Within G0W0@r2SCAN, KPb₄Se₅ (C2/m, #12) is found to have a G0W0 electron lifetime at 2 eV of 12.3 fs, an electron inelastic mean free path λ at 2 eV in the G0W0 approximation of 5.7 nm, an electron inelastic mean free path λ at 5 eV in the G0W0 approximation of 1.07 nm, a quasihole lifetime at 2 eV from one-shot GW of 1.8 fs and a hole IMFP at 2 eV (G0W0) of 0.6 nm.

Within DD-r2SCANH with spin-orbit coupling, ZrO2 (Pca21) is found to have a lowest direct band-to-band transition energy minus band gap in DD-r2SCANH of 0.15 eV.

Within r2SCAN+U, Reuss's bound at 300 K, NiAsO3 (P1) is found to have a r2SCAN+U Reuss bulk modulus BR at 300 K of 84.9 GPa.

LiGaO₂ (Pna2₁, #33) was studied in AMSET without the carriers' screening of phonons (r2SCAN's bands fitted to HSE06's, with spin-orbit coupling), where its AMSET hole drift mobility at T = 600 K equals 2 cm² V⁻¹ s⁻¹, its (S²σ)_max for hole doping (AMSET, T = 600 K) equals 3.5 μW/(cm K²), its AMSET-predicted Seebeck coefficient α at nh = 10¹⁹ cm⁻³ and T = 600 K equals 499 μV/K, its peak p-type ZT at 600 K with an assumed lattice thermal conductivity equals 0.19, its μh (AMSET, 600 K, second-best axis) equals 1 cm² V⁻¹ s⁻¹ and its 1/τ_POP (holes, pure crystal, 600 K) equals 370.8 per ps.